Task: estimate the r2SCAN result for CsCl-type CoSi (-0.75% (001) biaxial strain).
Answer: calculated bandgap 0.0 eV

Task: estimate the r2SCAN result for monoclinic Pb₇Sn₃ [#12] (+1% (001) biaxial strain).
Answer: min. optical phonon freq. at Γ (imag. as negative) 19.18 cm^-1

Q: What does r2SCAN+D3(BJ) give for monoclinic ordered Rb₂PdSe₀.₅S₁.₅ [#8] (remark: doubtful)?
A: The hole effective mass (harmonic mean over directions) is 1.226 m₀.

Task: estimate the r2SCAN result for orthorhombic Rh₅Al₃ [#65].
Answer: volumetric mass density 9.144 g/cc, mean nearest-neighbour distance 2.562 angstrom, lattice parameter along the a axis 6.378 angstrom, b-axis lattice constant 8.288 angstrom, c lattice constant 4.091 angstrom and mean first-shell distance at the Rh site 2.714 angstrom

Q: What does PET-OMat-S (machine-learned potential) give for cubic LiTaOsGe [#216]?
A: The mean atomic volume is 15 Å³ per atom.

Q: What does HISS give for rhombohedral ordered IrPTe₀.₇₅S₀.₂₅ [#146] (remark: without LO-TO splitting)?
A: The top zone-centre optical mode is 436 cm^-1.

Task: estimate the r2SCAN+D3(BJ) result for IrIn6 [P4/mmm] (-2% biaxial strain in the (001) plane).
Answer: D(E) averaged from about 0.2 eV below to about 0.2 eV above E_F 0.449 states/eV per atom and average in-plane normal stress (+ tensile, − compressive) -1.744 GPa

Q: What does HSE06+D3 give for triclinic Se₅S₃ [#1] (external pressure of 4 GPa)?
A: The first-shell S bond distance (max.) is 2.271 angstrom and the change in cell volume is -22.72 %.

Task: estimate the HSE06 result for AgTlTe [Pnma] (-0.8% biaxial strain in the (001) plane).
Answer: first-shell Te bond distance (max.) 3.101 angstrom and strain perpendicular to the (001) plane 1.122 %

Q: What does PBEsol give for cubic Cu₇Te [#225]?
A: The min. optical phonon freq. at Γ (imag. as negative) is 79.33 cm^-1, the λ_ep is 0.429 and the electronic MFP λ_e (T = 300 K) is 7.650 nm.

Task: estimate the HSE06 result for trigonal WAlN₂ [#156].
Answer: calculated bandgap 0.0 eV

Q: What does GFN1-xTB (tight binding) give for bulk Janus 3R-MoSSe (external pressure of 4 GPa) (remark: doubtful: it relaxed to a cell whose proportions differ from the given one's by over 8%)?
A: The min. optical phonon freq. at Γ (imag. as negative) is 178.6 cm^-1.

Q: What does PBEsol give for tetragonal ordered MgGe₀.₅Si₀.₅N₂ [#82] (remark: without LO-TO splitting)?
A: The top zone-centre optical mode is 807 cm^-1.

Task: estimate the v2-sregTM result for Gd3Na2InS6 [C2/m].
Answer: net magnetization 1.8 Bohr magnetons per atom

Task: estimate the BLYP+D3(BJ) result for tetragonal Ba₂MgS₂Br₂ [#139].
Answer: elastic Debye temperature θ_D 226.1 K

Task: estimate the PBEsol+D3(BJ) result for tetragonal ordered Ba₀.₅Sr₀.₅La₂ZnO₅ [#97].
Answer: calculated bandgap 3.1 eV